Simulation summary

| Crystal | Space group | System | Method | Remark | Result |
|---|---|---|---|---|---|
| Hf6ZrCN6 | No. 8 | - | HSE03 | - | average DOS within approximately ±0.4 eV of the Fermi level 0.243 states/eV per atom |
| (11-20)-oriented Zr2GaN surface | No. 160 | 9.7 Å slab | r²SCAN+SOC | doubtful: it includes the strain energy of another functional's geometry | specific surface energy 1.81 J/m2 |
| La2SiBr2 | No. 12 | - | HSE12 | - | calculated Eg 0.75 eV |
| Sc4Au2AgGa | R-3m | - | PET-OMat-S (machine-learned potential) | - | lowest q = 0 optical phonon frequency ν_opt (minus sign if imaginary) 45.27 1/cm |
| Bi2OSF2 | Pmc21 | (110) surface, 10.3 Å film | HSE06 | - | electron affinity χ 3.86 eV |
| CdMg2S2Se | No. 8 | - | PBEsol | - | Debye temperature derived from elastic moduli 251.8 K |
| Cd4Zn3S7 | Imm2 | - | HSE06 | - | unit-cell parameter a 4.002 Å; unit cell dimension b 4.002 Å; lattice parameter c 40.19 Å |
| Ca2Pd2Au3 | No. 12 | - | PBEsol | - | K0 95 GPa |